Crystal	Space group	System	Method	Remark	Result
zinc-blende AlAs	F-43m, no. 216	chromium substitutional on aluminum, most stable geometry for each charge state	HSE06 hybrid DFT	not checked against measurements	change in formation energy at a hydrostatic volume change of -1.5% (charge 0) 9 meV; change in formation energy at a hydrostatic volume change of +1.5% (charge 0) -10 meV; change in formation energy at -2% biaxial strain in the (001) plane in the most favourable orientation (charge 0) -103 meV; change in formation energy at +2% biaxial strain in the (001) plane in the most favourable orientation (charge 0) -91 meV; change in formation energy at -1% strain under uniaxial stress along [110] in the most favourable orientation (charge 0) -14 meV; change in formation energy at +1% strain under uniaxial stress along [110] in the most favourable orientation (charge 0) -54 meV
ZrSiO4	I41/amd	La on Zr's site next to a vacancy of O, in its lowest form at each charge	HSE06 hybrid DFT	the supercell may bias an open shell's anisotropy; not checked against measurements	change in formation energy at a hydrostatic volume change of -1.5% (charge -2, Fermi level at the valence band top) 310 meV; change in formation energy at a hydrostatic volume change of +1.5% (charge -2, Fermi level at the valence band top) -321 meV; change in formation energy at -2% biaxial strain in the (001) plane (charge -2, Fermi level at the valence band top) 374 meV; change in formation energy at +2% biaxial strain in the (001) plane (charge -2, Fermi level at the valence band top) -402 meV; change in formation energy at -1% strain under uniaxial stress along [100] in the most favourable orientation (charge -2, Fermi level at the valence band top) 48 meV; change in formation energy at +1% strain under uniaxial stress along [100] in the most favourable orientation (charge -2, Fermi level at the valence band top) -134 meV
wurtzite GaN	-	manganese substitutional on gallium complexed with an oxygen substitutional on nitrogen, most stable geometry for each charge state	HSE06 hybrid DFT	not checked against measurements	change in formation energy at a hydrostatic volume change of -1.5% (charge 0) 74 meV; change in formation energy at a hydrostatic volume change of +1.5% (charge 0) -74 meV; change in formation energy at -2% biaxial strain in the (001) plane (charge 0) 149 meV; change in formation energy at +2% biaxial strain in the (001) plane (charge 0) -185 meV; change in formation energy at -1% strain under uniaxial stress along [100] in the most favourable orientation (charge 0) 22 meV; change in formation energy at +1% strain under uniaxial stress along [100] in the most favourable orientation (charge 0) -33 meV
ordered Hf0.5Zr0.5O2	Pc, no. 7	lanthanum substitutional on zirconium complexed with a tantalum substitutional on hafnium, atomically ordered alloy, global-minimum geometry for each charge state q	HSE06 hybrid DFT	not checked against measurements	change in formation energy at a hydrostatic volume change of -1.5% (charge 0) 208 meV; change in formation energy at a hydrostatic volume change of +1.5% (charge 0) -209 meV; change in formation energy at -2% biaxial strain in the (001) plane (charge 0) 373 meV; change in formation energy at +2% biaxial strain in the (001) plane (charge 0) -394 meV; change in formation energy at -1% strain under uniaxial stress along [100] (charge 0) 57 meV; change in formation energy at +1% strain under uniaxial stress along [100] (charge 0) -59 meV
m-HfO2	-	scandium substitutional on hafnium complexed with a scandium substitutional on hafnium, most stable geometry for each charge state	HSE06 hybrid DFT	not checked against measurements	change in formation energy at a hydrostatic volume change of -1.5% (charge 0) 3 meV; change in formation energy at a hydrostatic volume change of +1.5% (charge 0) 11 meV; change in formation energy at -2% biaxial strain in the (001) plane (charge 0) 30 meV; change in formation energy at +2% biaxial strain in the (001) plane (charge 0) -76 meV; change in formation energy at -1% strain under uniaxial stress along [100] (charge 0) 28 meV; change in formation energy at +1% strain under uniaxial stress along [100] (charge 0) -27 meV
α-Al2O3	-	fluorine substitutional on oxygen complexed with a zirconium substitutional on aluminum, most stable geometry for each charge state	HSE06 hybrid DFT	the supercell may bias an open shell's anisotropy; not checked against measurements	change in formation energy at a hydrostatic volume change of -1.5% (charge -1, Fermi level at the valence band top) 383 meV; change in formation energy at a hydrostatic volume change of +1.5% (charge -1, Fermi level at the valence band top) -389 meV; change in formation energy at -2% biaxial strain in the (001) plane (charge -1, Fermi level at the valence band top) 836 meV; change in formation energy at +2% biaxial strain in the (001) plane (charge -1, Fermi level at the valence band top) -1174 meV; change in formation energy at -1% strain under uniaxial stress along [100] in the most favourable orientation (charge -1, Fermi level at the valence band top) 79 meV; change in formation energy at +1% strain under uniaxial stress along [100] in the most favourable orientation (charge -1, Fermi level at the valence band top) -280 meV
wurtzite BeO	P63mc	B on Be's site next to B on Be's site, in its lowest form at each charge	HSE06 hybrid DFT	not checked against measurements	change in formation energy at a hydrostatic volume change of -1.5% (charge 0) 49 meV; change in formation energy at a hydrostatic volume change of +1.5% (charge 0) -50 meV; change in formation energy at -2% biaxial strain in the (001) plane (charge 0) 134 meV; change in formation energy at +2% biaxial strain in the (001) plane (charge 0) -174 meV; change in formation energy at -1% strain under uniaxial stress along [100] in the most favourable orientation (charge 0) -81 meV; change in formation energy at +1% strain under uniaxial stress along [100] in the most favourable orientation (charge 0) -177 meV
bixbyite In2O3	Ia-3	N on O's site next to Zn on In's site, in its lowest form at each charge	HSE06 hybrid DFT	the supercell may bias an open shell's anisotropy; not checked against measurements	change in formation energy at a hydrostatic volume change of -1.5% (charge +3, Fermi level at the valence band top) 174 meV; change in formation energy at a hydrostatic volume change of +1.5% (charge +3, Fermi level at the valence band top) -184 meV; change in formation energy at -2% biaxial strain in the (001) plane in the most favourable orientation (charge +3, Fermi level at the valence band top) 152 meV; change in formation energy at +2% biaxial strain in the (001) plane in the most favourable orientation (charge +3, Fermi level at the valence band top) -285 meV; change in formation energy at -1% strain under uniaxial stress along [110] in the most favourable orientation (charge +3, Fermi level at the valence band top) 1 meV; change in formation energy at +1% strain under uniaxial stress along [110] in the most favourable orientation (charge +3, Fermi level at the valence band top) -76 meV
β-Ga2O3	-	calcium substitutional on gallium complexed with a missing oxygen atom, most stable geometry for each charge state	HSE06 hybrid DFT	not checked against measurements	change in formation energy at a hydrostatic volume change of -1.5% (charge +1, Fermi level at the valence band top) 152 meV; change in formation energy at a hydrostatic volume change of +1.5% (charge +1, Fermi level at the valence band top) -174 meV; change in formation energy at -2% biaxial strain in the (001) plane (charge +1, Fermi level at the valence band top) 165 meV; change in formation energy at +2% biaxial strain in the (001) plane (charge +1, Fermi level at the valence band top) -206 meV; change in formation energy at -1% strain under uniaxial stress along [100] (charge +1, Fermi level at the valence band top) 20 meV; change in formation energy at +1% strain under uniaxial stress along [100] (charge +1, Fermi level at the valence band top) -38 meV
cubic Sc2O3	Ia-3, no. 206	nitrogen substitutional on oxygen complexed with interstitial hydrogen, most stable geometry for each charge state	HSE06 hybrid DFT	the pair may not be bound; the supercell may bias an open shell's anisotropy; not checked against measurements	change in formation energy at a hydrostatic volume change of -1.5% (charge +3, Fermi level at the valence band top) 167 meV; change in formation energy at a hydrostatic volume change of +1.5% (charge +3, Fermi level at the valence band top) -171 meV; change in formation energy at -2% biaxial strain in the (001) plane in the most favourable orientation (charge +3, Fermi level at the valence band top) 219 meV; change in formation energy at +2% biaxial strain in the (001) plane in the most favourable orientation (charge +3, Fermi level at the valence band top) -164 meV; change in formation energy at -1% strain under uniaxial stress along [110] in the most favourable orientation (charge +3, Fermi level at the valence band top) 20 meV; change in formation energy at +1% strain under uniaxial stress along [110] in the most favourable orientation (charge +3, Fermi level at the valence band top) -53 meV
α-quartz SiO2	P3221, no. 154	boron substitutional on silicon complexed with a zirconium substitutional on silicon, most stable geometry for each charge state	HSE06 hybrid DFT	the supercell may bias an open shell's anisotropy; not checked against measurements	change in formation energy at a hydrostatic volume change of -1.5% (charge 0) 22 meV; change in formation energy at a hydrostatic volume change of +1.5% (charge 0) -21 meV; change in formation energy at -2% biaxial strain in the (001) plane (charge 0) 32 meV; change in formation energy at -1% strain under uniaxial stress along [100] in the most favourable orientation (charge 0) -48 meV; change in formation energy at +1% strain under uniaxial stress along [100] in the most favourable orientation (charge 0) -46 meV
sinoite (Si2N2O)	-	boron substitutional on silicon complexed with a boron substitutional on silicon, most stable geometry for each charge state	HSE06 hybrid DFT	the pair may not be bound; not checked against measurements	change in formation energy at a hydrostatic volume change of -1.5% (charge -2, Fermi level at the valence band top) -168 meV; change in formation energy at a hydrostatic volume change of +1.5% (charge -2, Fermi level at the valence band top) 200 meV; change in formation energy at -2% biaxial strain in the (001) plane (charge -2, Fermi level at the valence band top) -265 meV; change in formation energy at +2% biaxial strain in the (001) plane (charge -2, Fermi level at the valence band top) 490 meV; change in formation energy at -1% strain under uniaxial stress along [100] (charge -2, Fermi level at the valence band top) -45 meV; change in formation energy at +1% strain under uniaxial stress along [100] (charge -2, Fermi level at the valence band top) 44 meV
zinc-blende InP	-	nitrogen substitutional on phosphorus complexed with a missing phosphorus atom, most stable geometry for each charge state	HSE06 hybrid DFT	-	change in formation energy at a hydrostatic volume change of -1.5% (charge -1, Fermi level at the valence band top) -325 meV; change in formation energy at a hydrostatic volume change of +1.5% (charge -1, Fermi level at the valence band top) 298 meV; change in formation energy at -2% biaxial strain in the (001) plane in the most favourable orientation (charge -1, Fermi level at the valence band top) -832 meV; change in formation energy at +2% biaxial strain in the (001) plane in the most favourable orientation (charge -1, Fermi level at the valence band top) 64 meV; change in formation energy at -1% strain under uniaxial stress along [110] in the most favourable orientation (charge -1, Fermi level at the valence band top) -231 meV; change in formation energy at +1% strain under uniaxial stress along [110] in the most favourable orientation (charge -1, Fermi level at the valence band top) 8 meV
wurtzite AlN	-	gallium substitutional on aluminum complexed with a sulfur substitutional on nitrogen, most stable geometry for each charge state	HSE06 hybrid DFT	not checked against measurements	change in formation energy at a hydrostatic volume change of -1.5% (charge 0) 331 meV; change in formation energy at a hydrostatic volume change of +1.5% (charge 0) -324 meV; change in formation energy at -2% biaxial strain in the (001) plane (charge 0) 537 meV; change in formation energy at +2% biaxial strain in the (001) plane (charge 0) -554 meV; change in formation energy at -1% strain under uniaxial stress along [100] in the most favourable orientation (charge 0) 93 meV; change in formation energy at +1% strain under uniaxial stress along [100] in the most favourable orientation (charge 0) -104 meV
4H-SiC	P63mc, no. 186	boron substitutional on carbon complexed with a silicon-on-carbon antisite defect, most stable geometry for each charge state	HSE06 hybrid DFT	not checked against measurements	change in formation energy at a hydrostatic volume change of -1.5% (charge 0) 419 meV; change in formation energy at a hydrostatic volume change of +1.5% (charge 0) -411 meV; change in formation energy at -2% biaxial strain in the (001) plane (charge 0) 860 meV; change in formation energy at +2% biaxial strain in the (001) plane (charge 0) -858 meV; change in formation energy at -1% strain under uniaxial stress along [100] in the most favourable orientation (charge 0) 70 meV; change in formation energy at +1% strain under uniaxial stress along [100] in the most favourable orientation (charge 0) -222 meV